Computed values

At the TASK level, near-interface H interstitial in the nitrided SiO2/4H-SiC(11-20) stack (4.9 Å inside a-SiO2 from interface 2, coordinated by 1 O (q = +1) or 1 Si (q = -1)) (remark: one site in one model; shallow levels aren't counted; its depth differs with its charge) shows a favoured charge state with the Fermi energy at the 4H-SiC VBM of 1 e and a q(EF = EC), 4H-SiC of -1 e.